Calculated properties

compound, space group, theory, theoretical density [g/cm3], energy above the lowest-energy combination of other phases [meV per atom], cohesive energy [eV/atom], experiment
Sb2AsS2, C2/m, r2SCAN+rVV10, 5.18, -9, 3.19, "density = 5.21 g/cm³ (pääkkönenite, X-ray density)"